Calculated properties

an N dangling bond (backed by two Si) near the interface of Si2N2O on Si(001), 0.9 Å into the amorphous Si2N2O from interface 1, total charge 0, reaction: N-H → bare N + H in a nearby bond
functional: HSE06 hybrid DFT
remark: one path at one site in one model; the bonds that change differ from those named; not checked against measurements
energy barrier from the initial state to the transition state: 2.61 eV

NO adsorbed on a freestanding graphene sheet, coverage 0.77 × 10¹⁴ cm⁻², molecular state
functional: rev-vdW-DF2//r²SCAN+rVV10
remark: not checked against measurements
E$_{ads}$ (negative for stable adsorption): -0.14 eV

tetragonal Pd$_5$GaP (space group P4/mmm, tetragonal), r2SCAN lattice parameters and atomic positions
functional: DFT (PBEsol)
remark: the lattice has imaginary phonons at 295 K in one or more functionals
⟨v$_F$⟩: 7.09 ×10⁵ m/s

Zr(NMe2)4 adsorbed on amorphous Si3N4 with 4.3 NH2 and 4.3 NH per nm², coverage 0.86 per nm², intact
functional: HSE06-D3//r²SCAN+rVV10
remark: not checked against measurements; partly dissociated, with a bond stretched by over 18%; one small patch, and a learned potential made the glass; the surface is metastable, as it has a lower form; a bond of the surface opens
E$_{ads}$ (negative for stable adsorption): -1.85 eV

isolated Mg⁰–Co⁰ atom pair, lowest-lying state found, unrestricted orbitals
functional: scalar-relativistic CCSD(T)
remark: unlike r2SCAN's
net number of unpaired spins at a separation of 1.6 Å: 3

Se-substitutional Cr in freestanding ML 2H-MoSe$_2$
functional: HSE06 hybrid DFT
favored charge state with the Fermi energy at the gap centre: 0.00 e
q$_{max}$ (stable charge states): 1 e
lowest accessible stable charge state q: -1 e

Mo(CO)4 adsorbed on Mo/N-terminated β-Mo2N(001)
functional: rev-vdW-DF2
remark: a bond is so stretched that an adsorbate may be little more than its pieces; a ligand is bound by another atom than usual
total net Bader charge summed over the adsorbate atoms: -2.32 e
ΔWF on adsorption, 1.08 nm² per adsorbate: 0.96 eV
highest harmonic wavenumber of the adsorbate: 1966 cm-1

CH$_3$C* + O* -> CH$_2$C* + OH* on Ru (10-11)
functional: rev-vdW-DF2
remark: not checked against measurements
reaction energy E$_{rxn}$, non-interacting separate adsorbates: 0.64 eV

gas-phase reaction Hf(NHMe)4 → HfH(NHMe)3 + HN=CH2
functional: ωB97M(2)//PBE0-D3(BJ)
remark: not checked against measurements
reaction enthalpy ΔH$_r$ at T = 298 K: 203.7 kJ mol⁻¹

gaseous Si(OMe)3(OAc)⁻, doublet, anion of: (acetato)trimethoxysilane
functional: ωB97X-D3(BJ)
remark: the ion is at best metastable
shortest distance from the central silicon atom to a ligand oxygen atom: 1.682 Å
longest Si–O distance from the central atom to a ligand: 1.831 Å
smallest ∠(O–Si–O): 74 deg
max. bond angle O-Si-O: 166 deg

ZrO$_2$ in the polar orthorhombic Pca2_1 structure with Al replacing 3.12% and Ga replacing 3.12% of the cations, charge-balanced by vacancies on 1.56% of the O sites, zero stress, single Zr$_{30}$AlGaO$_{63}$ SQS, single domain, axis 1 ∥ long axis, axis 3 ∥ P (fluorite reference)
functional: DFT-LDA
remark: not checked against measurements; functionals disagree widely
piezoelectric coefficient d$_{33}$: -4.2 pm/V
substrate-clamped piezoelectric response d33,f along c: -5.89 pm/V

Al (space group Fm-3m), cleavage through a sheet of Ag on Al sites in the (111) plane, 3.63 Ag per nm² or 1 per 4 primitive cells of the plane, neutral cell, cut between atomic planes 2.30 Å apart
functional: PBEsol on rescaled r²SCAN geometries
remark: not checked against measurements
W$_{sep}$(with Ag) − W$_{sep}$(pure) per Ag atom for rigid cleavage: -0.21 eV
maximum traction under rigid separation (estimated at the r2SCAN peak-traction opening): 11.6 GPa
relative change in cohesive strength vs. the pure crystal (estimated at the r2SCAN peak-stress separation): -4.1 %